Formula, Symmetry, Case, Functional, Remark, Result
Au1 In1 Zr1, "P63mc, No. 186", "(11-20) surface, 6.9 Å thick film", HSE, -, density of states within about 0.2 eV of the Fermi level 0.671 states/eV per atom
Cu1 Sb1 Sn1, "P3m1, No. 156", "(11-20) surface, 4.0 Å thick film", SevenNet-l3i5 (machine-learned potential), -, surface energy 0.24 J/m²
Ni5 Pd1, "P-6m2, No. 187", "(11-20) surface, 6.3 Å thick film", N12, -, net magnetic moment 0.56 μB per atom
B2 La1 N1 Rh2, "I4/mmm, No. 139", "Cl_N defect, 1/5 substitution", GGA-PBEsol, -, substitution energy 1.85 eV
Hg3 Te5 Zn2, "Imm2, No. 44", -, r²SCAN, -, calculated band gap 0.25 eV
stannite-type copper zinc germanium sulfide, -, "Co_Zn defect, 1/4 substitution", r²SCAN+rVV10, -, net spin moment of the cell 3 μB; largest spin moment on one atom 2.298 μB
ZrTe (zirconium monotelluride), "P-6m2, No. 187", "Na_Zr defect, 1/18 substitution", GGA-PBEsol, -, density of states within about 0.4 eV of the Fermi level 0.428 states/eV per atom
Ir3 Ru1, "R-3m, No. 166", "(10-10) surface, 7.8 Å thick film", r²SCAN, -, work function 5.08 eV
Hf3 In1 Ti2, "Cmmm, No. 65", "(010) surface, 6.6 Å thick film", GGA-PBEsol, -, work function 4.03 eV
S1 Sb1 U1, "P4/nmm, No. 129", "(100) surface, 10.0 Å thick film", DFT-LDA, -, calculated band gap 0.00 eV
C3 Nb2 Ta1 Ti1, "R3m, No. 160", -, PET-OMat-S (machine-learned potential), -, lowest optical phonon at the zone centre (negative if imaginary) 78.14 cm⁻¹
B2 uranium antimonide, -, "(110) surface, 7.8 Å thick film", rVV10, -, surface energy 0.96 J/m²
Ca2 Mn1 O6 Sb1, "P21/m, No. 11", "Co_Mn defect, 1/4 substitution", GGA-PBEsol, not the ground state, net spin moment of the cell 14 μB; largest spin moment on one atom 3.209 μB
Au1 Ta4, "Fmmm, No. 69", -, r²SCAN, -, lattice constant a 3.446 Å; lattice constant b 4.569 Å; lattice constant c 22.72 Å; density 17.10 g/cm³; mean distance to the nearest neighbour 2.833 Å; shortest distance between two atoms 2.827 Å
Al4 In1 P5, "Cm, No. 8", "Si_In defect, 1/5 substitution", mBEEF, doubtful: it includes the strain energy of another functional's geometry, substitution energy 1.39 eV
Ga1 In2 Sb3, "P3m1, No. 156", -, rMS-RPBEl, -, calculated gap between filled and empty levels 0.000 eV
TaZn2, P63/mmc, "In substituting for Zn (6-fold site), 1 in 24", GGA-PBEsol, -, density of states within about 0.4 eV of the Fermi level 0.516 states/eV per atom
Br4 In1 O1 Ta1, "C2, No. 5", "sheet, 2-layer", HSEsol+SOC, -, calculated band gap 1.54 eV
Al4 Pd1 Si1, "R-3m, No. 166", "Zn_Al defect (4-fold site), 1/16 substitution", N12, doubtful, density of states within about 0.4 eV of the Fermi level 0.339 states/eV per atom
VMo, Fd-3m, "neutral V vacancy, 32-atom cell", GGA-PBEsol, -, density of states within about 0.4 eV of the Fermi level 0.915 states/eV per atom
Co1 Mg4, "I4/m, No. 87", "Li_Mg defect, 1/20 substitution", HSE, -, substitution energy 0.30 eV
In2 Mg2 Sr1 Zn2, "R-3m, No. 166", -, PET-MAD-S 1.6 (machine-learned potential), -, bulk modulus 45 GPa
Ta2Co, I4/mcm, "Ti substituting for Ta, 1 in 16", r²SCAN, -, substitution energy 0.06 eV
Ba1 Se3 Si1, "C2/m, No. 12", "(001) surface, 5.3 Å thick film", GGA-PBEsol, -, calculated band gap 2.54 eV
Br2 S2 Zr1, -, sheet, r²SCAN+D3(BJ)-ATM, -, electron affinity 4.56 eV
Fe1 Mo1 Rh14, "P4/mmm, No. 123", "neutral V_Rh defect (site 1 of 5), 32-atom supercell", GGA-PBEsol, -, density of states within about 0.4 eV of the Fermi level 1.212 states/eV per atom; spin polarisation near the Fermi level 5.51 %; net spin moment of the cell 6.804 μB; largest spin moment on one atom 2.953 μB
Ge1 N1 Sr2 Zn1, "P21/m, No. 11", "(010) surface, 3.8 Å thick film", HSE, -, ionization potential 2.61 eV
Ca3 Ge2 O8 Sr1, "Amm2, No. 38", -, MACE-MPA-0 (machine-learned potential), -, formation energy -2.58 eV per atom
Nd1 Rh1 Si3, "I4mm, No. 107", "(100) surface, 4.2 Å thick film", GGA-PBEsol, -, density of states within about 0.2 eV of the Fermi level 1.305 states/eV per atom; spin polarisation near the Fermi level 66.45 %; largest spin moment on one atom 3.276 μB
C1 Nb2 Se2, "C2/m, No. 12", -, rVV10, -, density of states within about 0.4 eV of the Fermi level 0.273 states/eV per atom
Cd2 O1 Rb2 Se2, "C2/m, No. 12", "neutral V_Cd defect, 28-atom cell, μi = μi(pure element)", MACE-MPA-0 (machine-learned potential), -, formation energy 2.21 eV
Rh3 Sc2 Ti1, "P4/mmm, No. 123", -, GGA-PBEsol, -, bulk modulus 164 GPa